Q: What does r2SCAN+rVV10 give for AgAu2GeSe4 in I222?
A: The color coordinate L* is 63, the CIELAB a* is -6, the CIELAB b* is -1 and the chroma C* is 6.

Q: What does DFT (r2SCAN) give for Sr3Au4In2Ga2 in P-3m1?
A: The color coordinate L* is 81, the CIELAB a* is 5, the CIELAB b* is 2 and the chroma C* is 5.

Q: What does DFT (r2SCAN) give for Ga3Pt2MgCa2 in Cm?
A: The color coordinate L* is 76, the CIELAB a* is 5, the CIELAB b* is 1 and the chroma C* is 5.

Task: estimate the DFT (r2SCAN) result for MgLi7 in Fm-3m.
Answer: color coordinate L* 92, CIELAB a* 2, CIELAB b* 6 and chroma C* 6